Computed values

When a Ga atom (bonded to 4 O; 3.11 Å from the defect) (the higher in coupling of 2 such) at interstitial H (charge -1; as H on metal; nearest metals In at 1.7 Å, Ga at 2.5 Å, Ga at 3.1 Å, Ga at 3.1 Å and In at 3.2 Å) in amorphous In-Ga-Zn oxide (In:Ga:Zn = 1:2:1) is calculated with HSE06 on r²SCAN geometries (remark: such values missed their lab check; a learned potential made the glass; usually not the lowest form at this charge), the C_Q (e²qQ/h) of ⁷¹Ga is 18.9 MHz. When Sc on Hf's site next to Ti on Hf's site in HfZrO4 (Pc) (polar orthorhombic phase, Hf and Zr in alternate (001) planes, charge 0, spin 1/2, about C1 symmetry, nucleus: Zr with 7 O at 2.02 to 2.29 Å, 2.28 Å from the atom with the most spin) is calculated with r²SCAN on HSE06 geometries (remark: hardly checked against measurements for such a metal; a lower, rearranged state exists; the isotropic part is numerically unsure by about 3 MHz; the isotropic part lacks core polarization; in a test radical the isotropic part was over 25% off the all-electron value), the ⁹¹Zr isotropic hyperfine coupling constant is 6.75 MHz. We ran rev-vdW-DF2 on the dissociation of adsorbed O$_{2}$ into 2 O adatoms on Ru(0001) with PF$_{3}$ preadsorbed at 2.9 nm⁻² (1.02 nm² cell) (remark: this method missed its lab check on clean surfaces' barriers; an adsorbed state may be short-lived; the saddle is mainly another motion than the bond's breaking) and found that its reaction barrier measured from the adsorbed reactant is 0.22 eV. We ran r²SCAN+rVV10 on the reaction PH3(g) → PH2* + H* (dissociative adsorption; PH2 goes to the In atom and H to the As atom) at a threefold atom at the trench's edge and the dimer atom that it bears (bare In and bare As) on clean β2(2×4) reconstruction of InAs(001) (2.96 nm² cell) (remark: this method missed its lab check on barriers) and found that its activation barrier relative to the adsorbed state is 1.17 eV, its TS energy vs. separated reactants is 0.50 eV and its reverse barrier height E$_{b}$,rev is 1.11 eV.